Computed values

Q: What does HSE give for tetragonal BaZn$_2$Sb$_2$ (P4/nmm) (remark: doubtful)?
A: The DOS near E$_F$ (about ±0.2 eV) is 0.291 states/eV per atom.

Task: estimate the rev-vdW-DF2 result for hexagonal SrRuGe$_3$ (P6$_3$/mmc) (remark: doubtful).
Answer: DOS near E$_F$ (about ±0.2 eV) 0.378 states/eV per atom

Q: What does HSE give for a (110) slab of tetragonal TaPd$_2$Zn (P4/mmm) (8.0 Å slab)?
A: The DOS near E$_F$ (about ±0.2 eV) is 0.451 states/eV per atom.

Q: What does GGA-PBEsol give for monoclinic RuNiGeSi (P2$_1$)?
A: The DOS near E$_F$ (about ±0.2 eV) is 0.217 states/eV per atom.

Task: estimate the HSE result for a (100) slab of tetragonal BaMg$_2$PtAu (I4mm) (4.4 Å slab) (remark: doubtful).
Answer: DOS near E$_F$ (about ±0.2 eV) 0.587 states/eV per atom

Q: What does r²SCAN give for a (101) slab of tetragonal Sc$_3$PdAg$_2$ (P4/mmm) (9.5 Å slab)?
A: The DOS near E$_F$ (about ±0.2 eV) is 0.833 states/eV per atom.

Task: estimate the HSEsol result for a (010) slab of orthorhombic Co$_6$Ni$_3$Cu (Amm2) (12.3 Å slab) (remark: doubtful: the run may have ended in a false, metastable or unconverged electronic or spin state).
Answer: DOS near E$_F$ (about ±0.2 eV) 0.203 states/eV per atom, spin polarisation in the vicinity of the Fermi level -3.96 % and maximum local spin moment 2.297 μB

Q: What does GGA-PBEsol give for a (100) slab of tetragonal U$_2$Pt$_2$In (P4$_2$/mnm) (11.1 Å slab)?
A: The DOS near E$_F$ (about ±0.2 eV) is 2.240 states/eV per atom, the spin polarisation in the vicinity of the Fermi level is 53.36 % and the maximum local spin moment is 2.169 μB.

Q: What does WC give for hexagonal ZrZn$_3$ (P6$_3$/mmc)?
A: The DOS near E$_F$ (about ±0.2 eV) is 0.402 states/eV per atom.

Q: What does HSE give for a thin (0001)-oriented layer of V$_4$Mo (~9 Å slab cut parallel to {111} of the cubic parent structure, with Nb occupying the outermost V sites)?
A: The DOS near E$_F$ (about ±0.2 eV) is 1.085 states/eV per atom.

Q: What does HSE give for a (110) slab of tetragonal AgCu$_2$Al (P4mm) (8.7 Å slab)?
A: The DOS near E$_F$ (about ±0.2 eV) is 0.290 states/eV per atom.

Task: estimate the GAM result for the (010) surface of Au3InSbBi (P21/m) (6.1 Å film) (remark: doubtful).
Answer: DOS near E$_F$ (about ±0.2 eV) 0.372 states/eV per atom